Computed values

| Compound | Space group | Functional | Remark | Mixing energy relative to Cd$_5$STe$_4$ and Cd$_5$SSe$_4$ in the Cm structure [meV per atom] |
|---|---|---|---|---|
| Cd$_{10}$S$_2$Te$_3$Se$_5$ | Pm | r2SCAN+SOC | doubtful: it includes the strain energy of another functional's geometry | 8.569 |